Within DFT (r2SCAN), Ta$_2$W$_2$S$_3$Te$_3$Se$_2$ in P3m1, No. 156 (remark: doubtful: it includes the strain energy of another functional's geometry) is found to have an energy of mixing from W2Ta2S3Se5 and W2Ta2S3Te5 in the P3m1 structure of 10.32 meV/atom.